Computed values

Ba21Al40 (P31m) | r²SCAN | unscreened plasma frequency 1.24 eV | Fermi velocity vF (rms) 2.06 ×10⁵ m/s | ρλ 72.6 ×10⁻¹⁶ Ω m² | smallest principal plasma frequency 0.78 eV | largest principal value of ωp 1.42 eV | ρλ product along the best axis 57.4 ×10⁻¹⁶ Ω m²
Na2 Pd3 Si1 (R3̄m) | r²SCAN | EFG tensor eigenvalue Vzz for Na 0.25 ×10²¹ V/m² | EFG asymmetry parameter η at the Na site 0.00 | size of the Na NMR quadrupolar coupling CQ 0.623 MHz | highest NQR transition frequency for Na 0.312 MHz | EFG tensor eigenvalue Vzz for Pd -11.4 ×10²¹ V/m² | EFG asymmetry parameter η at the Pd site 0.52